Formula, Symmetry, System, Functional, Remark, E_surf [J m-2], measured
(10-11)-oriented AlGaO3 surface, "R-3, no. 148", 12.1-Å-thick slab, SevenNet-l3i5 (machine-learned potential), -, 1.60, -
(001)-oriented rock salt nickel monohydride surface, -, 5.6-Å-thick slab, MACE-MPA-0 (machine-learned potential), -, 2.37, -
(11-20)-oriented BaCeF2O2 surface, "R3m, no. 160", 4.1-Å-thick slab, SevenNet-l3i5 (machine-learned potential), -, 0.38, -
(10-10)-oriented C14 Mg2Sr surface, "P63/mmc, no. 194", 16.7-Å-thick slab, WC, doubtful: it includes the strain energy of another functional's geometry, 0.59, -
corundum-type In2O3, R-3c, "(10-11) surface, 9.2 Å film", RPBE, -, 1.21, -
(010)-oriented monoclinic caustic soda surface, "P21/m, no. 11", 8.4-Å-thick slab, r²SCAN, doubtful: it includes the strain energy of another functional's geometry, 0.51, -
(110)-oriented L10 PdPt surface, -, 13.6-Å-thick slab, PET-OMat-S (machine-learned potential), -, 1.75, -
(110)-oriented fluorite-type lanthanum dihydride surface, -, 4.0-Å-thick slab, GGA-PBE, doubtful: it includes the strain energy of another functional's geometry, 0.82, -
(001)-oriented rock salt hafnium(III) nitride surface, -, 6.8-Å-thick slab, GGA-PBE, -, 1.45, -
MgO (magnesium monoxide), "P42/mnm, no. 136", "(100) facet, 13.9-Å-thick slab", PBEsol+D3(BJ), doubtful: it includes the strain energy of another functional's geometry, 1.23, "MgO (periclase, Fm-3m): surface energy = 1.2 J/m² (single crystal, (100) face, 298 K, cleavage)"
(11-20)-oriented AsGaInN surface, "R3m, no. 160", 7.2-Å-thick slab, GGA-PBEsol, -, 0.02, -
(100)-oriented AlGa3La2Ni2 surface, "Cmmm, no. 65", 10.6-Å-thick slab, GGA-PBE, -, 1.23, -
(010)-oriented Ge2NiPd surface, "P21/m, no. 11", 7.0-Å-thick slab, GGA-PBEsol, -, 1.52, -
Au, I4/mmm, "(001) surface, 10.1 Å film", GGA-PBEsol, -, 1.41, Au (Fm-3m): mean surface energy = 1.4 J/m² (solid-vapor)
(11-20)-oriented CdSSeZn surface, "P3m1, no. 156", 6.2-Å-thick slab, GGA-PBE, -, 0.30, -
(11-20)-oriented HgS4Zn3 surface, "P3m1, no. 156", 7.7-Å-thick slab, PBE+D3(BJ), doubtful: it includes the strain energy of another functional's geometry, 0.48, -
(100)-oriented CoGe2Pd surface, "P21, no. 4", 9.5-Å-thick slab, SevenNet-l3i5 (machine-learned potential), -, 0.83, -
(110)-oriented HP3-silicon(IV) sulfide surface, -, 10.0-Å-thick slab, PBE+D3(BJ), doubtful: it includes the strain energy of another functional's geometry, 0.75, -
(110)-oriented zinc blende gallium monoarsenide surface, "F-43m, no. 216", 8.0-Å-thick slab, r²SCAN, -, 0.71, "surface energy = 0.86 J/m² (zinc-blende, (110) face)"
In2GaAs3, Imm2, "(100) surface, 4.2 Å film", GGA-PBE, doubtful: it includes the strain energy of another functional's geometry, 0.36, -
(11-20)-oriented CGa2S surface, "R3m, no. 160", 7.0-Å-thick slab, PBE+D3(BJ), doubtful: it includes the strain energy of another functional's geometry, 1.21, -
(11-20)-oriented C2HfNb surface, "R-3m, no. 166", 6.4-Å-thick slab, SevenNet-0 (machine-learned potential), -, 2.89, -
(11-20)-oriented COTl2 surface, "P3m1, no. 156", 7.7-Å-thick slab, DFT-LDA, doubtful: it includes the strain energy of another functional's geometry, 0.78, -
(001)-oriented pyrite-type iron diselenide surface, -, 8.6-Å-thick slab, GGA-PBEsol, doubtful, 1.12, -